DFT results

Compound & Symmetry & Case & Method & Remark & Net spin moment of the cell [μB] & Largest spin moment on one atom [μB] \\
\hline
BiSeI & P2$_{1}$/m & tellurium at the iodine position (Te$_\text{I}$), 1 out of 8 & LDA & doubtful & 0.187 & 0.037 \\
TiO$_{2}$-II & #60 & K dopant on a Ti site, site fraction 1/8 & r2SCAN & doubtful: the cell isn't fully relaxed & 3 & 0.810 \\
KEuPdO$_{3}$ & C2/m & hafnium at the europium position (Hf$_\text{Eu}$), 1 out of 6 & PBEsol & - & 31 & 6.191 \\
β-Lu$_{2}$Si$_{2}$O$_{7}$ & - & copper at the silicon position (Cu$_\text{Si}$), 1 out of 6 & r2SCAN+rVV10 & - & 3 & 1.140 \\
LiSr$_{4}$B$_{3}$N$_{6}$ & Im$\bar{3}$m & neutral boron vacancy defect (Vac$_\text{B}$), 28-atom simulation cell & optB88-vdW & - & 1 & 0.260 \\
MgBe$_{2}$Zn$_{2}$S$_{5}$ & R3m & gallium at the zinc position (Ga$_\text{Zn}$) (site 2 of 2), 1 out of 6 & r2SCAN & - & 1 & 0.255 \\
TiSn$_{3}$S$_{8}$ & R$\bar{3}$m & neutral titanium self-interstitial (Ti$_\text{i}$), 24-atom simulation cell & optB88-vdW & doubtful & 0.001 & 0.001 \\
Mg$_{2}$ScSbO$_{6}$ & R3 & neutral scandium vacancy defect (Vac$_\text{Sc}$), 40-atom simulation cell & r2SCAN & - & 3 & 0.684 \\